DFT results

Task: estimate the HSE06 result for ZnBe7Si8As4P12 in P1, no. 1.
Answer: calculated band gap 1.66 eV

Q: What does evGW0 give for MgCN2 in R-3m?
A: The calculated band gap is 7.04 eV.